First-principles data

interstitial metal atom, K, in organosilicate low-k dielectric (SiCOH) with [CH3]/[Si] = 2/3, Fermi level in the centre of the gap; HSE06 on r2SCAN geometries (remark: not checked against measurements; the glass is a bond-switching model); equilibrium charge state 1 e
C vacancy near the SiO2/4H-SiC interface, with SiO2 on both polar faces, distance 0.6 Å into the 4H-SiC layer from interface 2, 4H-SiC C-face (000-1) / SiO2, site with 4 bonds to Si; HSE (remark: one site in one model); M_tot (spin) for charge state 0 0.00 μB; shortest Si-Si distance across the vacancy in charge state 0 2.48 Å
rutile TiO2 with 2 Al_Ti and 1 V_O per 16-f.u. cell, lowest arrangement found, (101) film strained 50% of the way to the lattice of SnO2, space group P1, the ideal rutile cell's axes, single domain at 0 K and fixed strain; GGA-PBEsol (remark: the same calculation in r2SCAN+rVV10 missed its lab check; the rutile cell can't hold a distortion that may lower it; for one orientation of the dopants; the cell is polar, so this may be a frozen ferroelectric's response; undoped rutile TiO2 comes out much too soft); isotropic average of the static dielectric tensor 103; static relative permittivity along the film normal 122; zero-frequency relative permittivity along a 91.3; static relative permittivity along the b axis 96.1; c-axis static dielectric constant 120
clean W(110), dichlorobis(cyclopentadienyl)hafnium adsorbed on a full inhibitor layer of acetylacetone (enol) (bound by Hacac → C5H7O2* + ½ H2; 2.7 per nm²), 1.48 nm² surface unit cell; r2SCAN+rVV10; shortest chlorine–hydrogen distance, from the molecule to an inhibitor 2.86 Å; h(Hf) of the precursor above the uppermost heavy atom of the unperturbed layer 3.5 Å; sum of the Bader net atomic charges over the adsorbed molecule 0.01 e
otherwise H-terminated Si(001)-2×1, band of the antisymmetric deformation of SnH3 bonded to Ge (2 modes per cell) at the reacting site after the step SnH4(g) → SnH3* + H* (at the two atoms of one dimer (bare Ge and bare Ge)), 2.4 nm² supercell; r2SCAN+rVV10 (remark: the product may have lower forms); lowest harmonic frequency in the band 714 1/cm; position of the band's highest-lying mode in the harmonic approximation 718 1/cm
the gas-phase dissociative electron attachment e⁻ + Ge(CH2SiMe3)Cl3 → Ge(CH2SiMe3)Cl2 + Cl⁻; B2GP-PLYP-D3(BJ)//ωB97X-D3(BJ) (remark: not checked against measurements); thermochemical onset at 0 K 0.46 eV
hexagonal molybdenum phosphide (No. 187), vacancy-mediated Co diffusion, P-site substitutional–vacancy pair, vacancy also on the P site; optB86b-vdW on r2SCAN geometries (remark: not checked against measurements); vacancy–solute binding energy, positive for attraction -0.01 eV
bare (001)-oriented C54 TiSi2 compared to amorphous SiO2 having 4.1 OH sites per square nanometer, initial uptake of HfCl4 after the inhibitor trimethoxy(propyl)silane (100 Pa; a layer with a one-molecule gap in each cell wherever it stays), gas-phase precursor at a pressure of 10 Pa; transition-state theory on r2SCAN+rVV10 (no better than guessing on published processes) (remark: this method missed its lab check on sticking probabilities; first steps on ideal surfaces, not a film's selectivity; one patch of a glass that a learned potential made; the slab has a lower form; this approach missed its lab check on selectivity; uptake on TiSi2(001) is rough); log10 of the uptake rate on TiSi2(001) over that on SiO2 at 150 °C 0.0; log10 of the uptake rate on TiSi2(001) over that on SiO2 at 250 °C 0.0; log10 of the uptake rate on TiSi2(001) over that on SiO2 at 350 °C 0.0
CoSi2 (Fm-3m), In on Co's site; LAK + defect scattering theory (remark: not checked against measurements); residual resistivity increase per at.% of defects, dilute limit 5.64 μΩ cm per at.%
a-Si2N2O, one Ar atom; r2SCAN+rVV10 (remark: not checked against measurements; a learned potential made the glass); activation energy for permeation, from the gas phase to the top of the easiest path through the glass (median of 5 cells) 4.83 eV; ZPE-corrected permeation barrier (highest point on the lowest-barrier path through the glass, relative to the free gas, median of 5 cells) 4.87 eV
gas-phase dissociation GaCl2(dmp) → GaCl(dmp) + Cl, dmp: 3-dimethylaminopropyl; B2GP-PLYP-D3(BJ)//ωB97X-D3(BJ) (remark: not checked against measurements); bond dissociation energy D_0 4.69 eV
gas-phase reaction Mg(vinyl)2 → MgH(vinyl) + C2H2; CCSD(T)//PBE0-D3(BJ) (remark: not checked against measurements); enthalpy of activation at 298 K (one step) 191.6 kJ/mol
the reaction CH2C(CH2)O* + O* → CH2C(CH)O* + OH* on Cu(111); RPBE//rev-vdW-DF2; reaction barrier referenced to the separately adsorbed reactants 1.29 eV
reaction RhCp(CO)2* → RhCp(CO)* + CO* on Rh(111) precovered with 5.1 H per nm², 1.57 nm² surface supercell; harmonic transition-state theory on optB88-vdW//rev-vdW-DF2 (remark: the same calculation in rev-vdW-DF2 missed its lab check on clean surfaces' barriers; may be too fast, as any rise to the separated fragments isn't counted); log10 of the forward rate constant in s⁻¹ at 200 °C 11.9; log10 of the forward rate constant in s⁻¹ at 300 °C 12.0; log10 of the forward rate constant in s⁻¹ at 400 °C 12.1; log10 of the reactive uptake coefficient at 300 °C, excluding site blocking by the layer 0.0
Ir (Fm-3m), Cl migration by the interstitial mechanism, under 1 bar each of HCl and H2, as if the solution stayed dilute and no compound formed; PBEsol + harmonic transition-state theory on rescaled r2SCAN geometries and vibrations (remark: not checked against measurements; the small cell strains the interstitial, raising its energy; the small cell strains the saddle, raising its energy); log10 permeability in atoms/(m·s) at 100 °C -134.2; log10 permeability in atoms/(m·s) at 400 °C -66.8; log10 permeability in atoms/(m·s) at 800 °C -35.5
the reaction SiBrN(CH3)2* → N(CH3)2* + SiBr* on Si-terminated tetragonal WSi2(112); r2SCAN+rVV10//rev-vdW-DF2 (remark: not checked against measurements); reaction energy for separately adsorbed reactants and products -0.01 eV
a 4-atom Pt cluster on monolayer MoS2, lowest form found, unreacted with the surface; HSE06+D3(BJ)//r2SCAN+rVV10 (remark: the same calculation in r2SCAN+rVV10 missed its lab check); island binding energy per atom with respect to well-separated adatoms (> 0 if bound) 0.74 eV; cluster binding energy per atom with respect to atoms in vacuum (> 0 if bound) 3.73 eV; dissociation energy into adsorbed 2-atom and 2-atom clusters 2.46 eV
3C-silicon carbide, W_{C}; HSE; PL FWHM (300 K, hole capture, initial charge +1) 0.39 eV
bare Ru(0001), reaction [C4H9S]* + HfI4 → I* + [C4H9S]HfI3 at a full inhibitor layer of butanethiol (bound by BuSH → C4H9S* + ½ H2; 5.7 per nm²), less one molecule per cell,, 1.57 nm² cell, gas at 10 Pa; transition-state theory on rev-vdW-DF2//r2SCAN+rVV10 (remark: not checked against measurements; a lower path may exist; from a constrained structure, not a true saddle; the separated products may be too high; the top may be a constrained point on the way into the layer; with estimated vibrations); log10(r_net / s⁻¹) per site at 150 °C, competing reactions neglected -17.6; log10(r_net / s⁻¹) per site at 250 °C, competing reactions neglected -14.5; log10(r_net / s⁻¹) per site at 350 °C, competing reactions neglected -12.3
polar orthorhombic (Pca21) ZrO2 with La on 12.5% of the cation sites and F on 6.25% of the anion sites, cell relaxed to zero stress, single Zr28La4O60F4 SQS, lowest-energy polarization inversion path found with no imposed uniformity, 32 f.u.; DFT-LDA (remark: not checked against measurements); transition-state energy for polarization switching, relative to the initial polar state 37.3 meV per formula unit
gas-phase ion-pair formation e⁻ + Me2C=CH2 → CH3C(CH)CH3⁺ (rearranged) + H⁻ + e⁻, parent molecule: isobutene; B2GP-PLYP-D3(BJ)//ωB97X-D3(BJ) (remark: not checked against measurements); thermochemical onset at 0 K 11.25 eV
amorphous gallium zinc oxide with an atomic Ga:Zn ratio of 1:2, O atom (bonded to 4 Zn; 3.11 Å from the defect) at an O vacancy (charge +2; the missing O was bonded to 4 Zn; nearest metals Zn at 2.1 Å, Zn at 2.4 Å, Zn at 2.5 Å, Zn at 2.9 Å and Ga at 3.0 Å); r²SCAN (remark: such values missed their lab check; a learned potential made the glass; includes a lasting rearrangement of the glass; the sign means little, as η is near 1); NQCC C_Q for ¹⁷O -2.29 MHz; quadrupolar asymmetry 0.92
Si:Tl (Fd-3m, [Tl] = 7.7×10²⁰ cm⁻³, 1.56% of Si sites), periodically doped with neutral impurities, r2SCAN cell parameters from before doping, excluding SOC; LAK on r2SCAN geometries (remark: not checked against measurements); unfolded-band spectral weight at kF 60 %; Tl band character at EF 14 %; projected weight of the undoped band on the atom to be replaced, at the Fermi surface 1.6 %
sulfur interstitial embedded in the layer of an unsupported 1T-PtS2 monolayer; HSE (remark: the same atoms are lower as another defect; such values missed their lab check); charge-state transition level (0/+1) referenced to the VBM 0.87 eV; charge-state transition level (0/+1) under the CBM 1.82 eV; CTL (+1/0) w.r.t. vacuum -6.15 eV; charge-state transition level (-1/0) referenced to the VBM 2.16 eV; charge-state transition level (-1/0) under the CBM 0.53 eV; CTL (0/-1) w.r.t. vacuum -4.85 eV
amorphous In-Ga-Zn oxide (In:Ga:Zn = 4:2:3), H atom (neighbours In at 1.85 Å (which has 5 O), In at 2.23 Å (5 O); nearest O at 2.62 and 2.67 Å) at an O vacancy holding two H (charge 0; as two H on metals; the missing O was bonded to 4 In; nearest metals In at 2.1 Å, In at 2.2 Å, In at 2.6 Å, In at 2.6 Å and In at 3.3 Å); r²SCAN (remark: such values missed their lab check, which had only other elements; a learned potential made the glass); electric quadrupole coupling constant C_Q of the ²H nucleus 0.035 MHz; quadrupolar asymmetry 0.19
m-Hf0.5Zr0.5O2 (space group P21/c) with substitutional Gd at 12.5% and Ge at 6.25% of cation sites plus charge-compensating vacancies at 3.12% of O sites, cell and ions relaxed to zero stress, single Hf13Zr13Gd4Ge2O62 SQS cell; r2SCAN+rVV10 (remark: the cell is held, and may deform if free); effective polar vibrational mode frequency 330 1/cm
gaseous Zn(NHtBu)2; PBE0-D3(BJ); μ 0.46 D; orbital energy of the HOMO -6.06 eV; calculated HOMO–LUMO gap 5.60 eV; zero-point correction 722.0 kJ/mol; standard entropy S° at 298 K 515 J/(mol K); harmonic frequency of the strongest IR band 1258 1/cm
thermal ALD of CuAl2 on Al-terminated θ-CuAl2(001) from [Cu(iPr-amd)]2, then Al(CH3)3, doses: 10 Pa for 2 s then 100 Pa for 10 s, with 5 s purges, iPr-amd: N,N'-diisopropylacetamidinate; a mean-field microkinetic model on optB88-vdW//rev-vdW-DF2 (worse than guessing on published processes) (remark: this model missed its lab check; the precursor already loosens a ligand as it lands; the model has no sink for the precursor's carbon, so any that stays limits growth; saturation is unsure, as dense layers rebuild the surface; no growth of CuAl2, with solid C favoured; that may be false, as this functional puts deposition too far uphill; not yet steady); net areal density of Al atoms added per cycle at 300 °C 0.075 atoms/nm²; net areal density of Cu atoms added per cycle at 300 °C 0.11 atoms/nm²
amorphous Ta2O5 with 4.7 OH/nm², reaction MoOF4 → MoOF3* + F*, 1.27 nm² surface unit cell; HSE06-D3(BJ)//r2SCAN+rVV10 (remark: not checked against measurements; one patch of a glass that a learned potential made; the slab has a lower form); adsorbed-product state energy with respect to the isolated reactants -1.13 eV
bare (10-10) face of AlN, F atom (bonded to Al of the surface) of reacted CF2 (split into CF (on Al and N) and F (on Al)), θ = 1.08 nm⁻²; r2SCAN ΔSCF on r2SCAN+rVV10 geometries (remark: its lab check passed, but had no case like this; other products may be lower); F 1s XPS peak position on a binding-energy scale zeroed at the adsorbate-free surface's vacuum level and calibrated with one measured line 689.13 eV
cubic titanium nitride (No. 225), V_Ti–Cl complex, Cl coordinated by 6 N and 4 Ti; RPBE on rescaled r2SCAN geometries (remark: not checked against measurements; the small cell strains the interstitial, raising its energy); interstitial Cl–vacancy binding energy without zero-point correction (positive = attractive) 2.21 eV; Cl–vacancy binding energy (relative to interstitial Cl, positive for attraction, with r2SCAN ZPE correction) 2.22 eV
process CH3C(O)OOH + GeH(GeH3)(SiH3)2 → CH3COOH + GeH(SiH3)2(OGeH3) in the aqueous phase, 1 mol dm⁻³ in pure water, undissociated forms, no explicit solvent; ωB97M-V/C-PCM//B3LYP-D4 (remark: checked against only a few measurements); ΔG of reaction (25 °C) -326.1 kJ/mol